DFT results

formula & symmetry & case & method & remark & result & measured \\
\hline
C54 TiGe2 & Fddd & (010) surface, 10.7 Å film & DFT (LDA) & - & calculated band gap 0.00 eV & bulk TiGe2 (Fddd): band gap 0 eV (metallic, no gap) \\
BaCaAl7Ga & P2 & - & MACE-MPA-0 (machine-learned potential) & - & bulk modulus B 52 GPa & - \\
TaTiSi₂ & Cmmm & - & DFT (LDA) & - & volume 14.6 Å3/atom & - \\
lithium nickel dioxide & I4₁/amd & (001) slab, 6.3 Å thin film & DFT-PBE & - & average nearest-neighbor distance 1.940 Å; slab thickness between the outermost nuclei 4.679 Å; separation of the closest pair of atoms 1.887 Å & - \\
SnSi₆Ge₇ & C2 & - & PET-OMat-S (machine-learned potential) & - & bulk modulus B 67 GPa & - \\
TiB & Pnma & (001) surface, 4.5 Å film & DFT (LDA) & - & vacuum work function 4.08 eV & - \\
elemental barium & Fm3̄m & (111) slab, 10.7 Å thin film & MS2 & - & specific surface energy 0.34 J m-2 & - \\
ZnCdSn₂O₆ & Cm & - & PBE+D3 & - & enthalpy of formation -1.37 eV/atom & - \\
HfSnS4 & Imma & (110) surface, 5.1 Å film & DFT-PBE & - & calculated band gap 1.11 eV & - \\
In & Fm-3m & neutral In vacancy, 27-atom cell, from the pure elements & SevenNet-0 (machine-learned potential) & - & defect formation enthalpy ΔHf 0.13 eV & In (I4/mmm): vacancy formation energy 0.48 eV (monovacancy, trapping model analysis, positron annihilation) \\
Zn3CdCl8 & R-3m & neutral Cl vacancy (next to 1 Cd and 2 Zn), 24-atom cell & rev-vdW-DF2 & doubtful: the moment doesn't fit the electron count, so bands are partly filled on this k-mesh & calculated widest DOS gap near the Fermi level EF 1.724 eV; calculated energy of the lowest unoccupied state relative to the highest occupied state 0.000 eV & - \\
MgHg₂Te₃ & I4̄m2 & (100) slab, 4.6 Å thin film & DFT-r2SCAN & - & E_vac − E_CBM 3.74 eV & - \\